Simulation summary

MoF$_3$ (space group No. 167); r²SCAN; modulus of rigidity (G): 19 GPa; tensile modulus: 44 GPa
MoY$_3$O$_6$ (space group No. 148); r²SCAN; modulus of rigidity (G): 57 GPa; tensile modulus: 154 GPa